When the band of the torsion of OH bonded to Si (the 3rd highest in wavenumber of 3 such; one mode per cell) at the reacting site after the step Si-O-H* + HfCl4 → Si-O-HfCl3* + HCl (earlier: SiCl4 binds at O-H and loses Cl as HCl, then H2O replaces the grafted group's Cl with OH, releasing HCl (three times)) on (101)-oriented alpha-cristobalite SiO₂ with 4.9 Q3 Si-OH surface sites per nm² (1.6 nm² cell) is calculated with r²SCAN+rVV10 (remark: not checked against measurements; the product may have lower forms; less sure, as it couples to atoms that were held), the IR intensity per cell from the dynamic dipole normal to the surface is 10 km/mol.